wurtzite BeO [P6_3mc, no. 186], Li replacing Be, charge -1 by DFT-PBEsol → on-site force constant of Li (softest direction) 9.0 eV/Å², on-site force constant of Li (intermediate direction) 10.3 eV/Å², on-site force constant of Li (stiffest direction) 10.3 eV/Å²